{"compound": "tetragonal CuHg2BSe2S2", "space_group": "#81", "system": "superlattice, 2/2 stacking", "method": "MACE-MPA-0+D3(BJ) (machine-learned potential)", "compression modulus [GPa]": 69}
{"compound": "orthorhombic HfZrIr3Ni3", "space_group": "#25", "system": "superlattice, 1/1 stacking", "method": "BLYP", "DOS within ~0.4 eV of E_F [states/eV per atom]": 0.811}
{"compound": "titanium tin carbide MAX phase", "space_group": "#194", "method": "r2SCAN", "mass density [g cm⁻³]": 6.299, "mean NN distance [Å]": 2.345, "a [Å]": 3.168, "c lattice constant [Å]": 13.74, "average distance between C and its 6 nearest neighbours [Å]": 2.141, "experiment": "density = 6.36 g/cm³ (211 MAX phase, theoretical density from lattice parameters), a = 3.16, c = 13.68 Å"}
{"compound": "LaCo", "space_group": "P63/mmc", "method": "AM05", "remark": "doubtful: it includes the strain energy of another functional's geometry", "ΔE_f [eV/atom]": 0.02}
{"compound": "monoclinic ordered YCo2Si0.5Ge0.5", "space_group": "#12", "system": "superlattice, 2/2 stacking", "method": "PBEsol", "mass density [g cm⁻³]": 7.007, "mean NN distance [Å]": 2.400, "a [Å]": 16.46, "lattice constant b [Å]": 3.886, "c lattice constant [Å]": 7.622, "angle β between the conventional lattice vectors a and c [degrees]": 90.02}
{"compound": "HfCrCu6", "space_group": "P4/mmm", "system": "1 + 1 superlattice", "method": "PBEsol+SOC", "DOS within ~0.4 eV of E_F [states/eV per atom]": 0.707, "maximum spin magnetic moment on a single atom [μB]": 3.417, "magnitude of the largest atomic orbital magnetic moment [μB]": 0.013}
{"compound": "Ti2Al3Pt3", "space_group": "R-3m", "system": "1 + 1 superlattice", "method": "PBEsol", "DOS within ~0.4 eV of E_F [states/eV per atom]": 0.616, "arithmetic mean of the Voigt and Reuss shear moduli [GPa]": 83.51, "VRH Young's modulus [GPa]": 217.5, "Voigt-Reuss-Hill Poisson ratio ν_VRH": 0.302, "speed of sound (longitudinal, polycrystalline) [km/s]": 5.271, "speed of sound (shear waves, polycrystal) [km/s]": 2.805}
{"compound": "orthorhombic SnPbO2", "space_group": "#31", "system": "superlattice, 2/2 stacking", "method": "TASK", "effective mass of electrons [m_e]": 0.42}
{"compound": "orthorhombic ordered Hf2Zr0.5Ti0.5N", "space_group": "#65", "system": "superlattice, 1/1 stacking", "method": "r2SCAN", "average volume per atom [Å³/atom]": 17.1}
{"compound": "MgPb2SnSe2S2", "space_group": "Cm", "system": "1 + 1 superlattice", "method": "MACE-MPA-0 (machine-learned potential)", "compression modulus [GPa]": 46}
{"compound": "InBAl4P2Sb4", "space_group": "Pmm2", "system": "1 + 1 superlattice", "method": "PBEsol", "average volume per atom [Å³/atom]": 24.8}
{"compound": "trigonal LiYbAg2P2", "space_group": "#164", "method": "LDA", "DOS within ~0.4 eV of E_F [states/eV per atom]": 0.073}
{"compound": "orthorhombic RbAlS2", "space_group": "#40", "method": "PBEsol", "effective mass of electrons [m_e]": 0.36}
{"compound": "rhombohedral CsPbP", "space_group": "#160", "method": "PBEsol", "effective mass of electrons [m_e]": 0.43}
{"compound": "tetragonal MnCuCo4Sn2", "space_group": "#123", "system": "superlattice, 2/2 stacking", "method": "PBEsol", "average volume per atom [Å³/atom]": 12.7}
{"compound": "TaTiSi4", "space_group": "P2/c", "system": "2 + 2 superlattice", "method": "r2SCAN", "DOS within ~0.4 eV of E_F [states/eV per atom]": 0.270, "arithmetic mean of the Voigt and Reuss shear moduli [GPa]": 131.5, "VRH Young's modulus [GPa]": 313.6, "Voigt-Reuss-Hill Poisson ratio ν_VRH": 0.193, "speed of sound (longitudinal, polycrystalline) [km/s]": 7.204, "speed of sound (shear waves, polycrystal) [km/s]": 4.446}
{"compound": "SrAsH", "space_group": "R3m", "method": "PBEsol", "single-crystal elastic constant C33 [GPa]": 56.68, "single-crystal elastic constant C44 [GPa]": 29.99, "Voigt-Reuss-Hill Poisson ratio ν_VRH": 0.252, "speed of sound (longitudinal, polycrystalline) [km/s]": 3.964, "speed of sound (shear waves, polycrystal) [km/s]": 2.283, "θ_D from elastic constants [K]": 271.7}
{"compound": "orthorhombic ordered TiPdSi0.5Ge0.5", "space_group": "#26", "system": "superlattice, 4/4 stacking", "method": "PET-OMat-S (machine-learned potential)", "arithmetic mean of the Voigt and Reuss shear moduli [GPa]": 69.84, "VRH Young's modulus [GPa]": 182.3, "Voigt-Reuss-Hill Poisson ratio ν_VRH": 0.305, "speed of sound (longitudinal, polycrystalline) [km/s]": 5.812, "speed of sound (shear waves, polycrystal) [km/s]": 3.077, "θ_D from elastic constants [K]": 412.0}
{"compound": "tetragonal SrRhNiBi2", "space_group": "#129", "method": "AM05", "remark": "doubtful: it includes the strain energy of another functional's geometry", "ΔE_f [eV/atom]": -0.29}
{"compound": "orthorhombic Hf2MnNi2", "space_group": "#71", "method": "r2SCAN", "magnetic moment per atom [μB per atom]": 0.68}
{"compound": "hexagonal La2NiCuAs2", "space_group": "#187", "method": "r2SCAN", "single-crystal elastic constant C33 [GPa]": 144.9, "single-crystal elastic constant C44 [GPa]": 48.72, "Voigt-Reuss-Hill Poisson ratio ν_VRH": 0.278, "speed of sound (longitudinal, polycrystalline) [km/s]": 4.760, "speed of sound (shear waves, polycrystal) [km/s]": 2.639, "θ_D from elastic constants [K]": 316.8}
{"compound": "RhPt2", "space_group": "I4/mmm", "method": "r2SCAN", "DOS within ~0.4 eV of E_F [states/eV per atom]": 1.601}
{"compound": "orthorhombic Ba2AgAuIn", "space_group": "#59", "system": "superlattice, 2/2 stacking", "method": "PET-MAD-S 1.6 (machine-learned potential)", "compression modulus [GPa]": 34}
{"compound": "monoclinic LaCl2I", "space_group": "#11", "method": "HSE06", "mass density [g cm⁻³]": 4.582, "mean NN distance [Å]": 3.041, "a [Å]": 7.453, "lattice constant b [Å]": 4.476, "c lattice constant [Å]": 8.045, "angle β between the conventional lattice vectors a and c [degrees]": 114.6}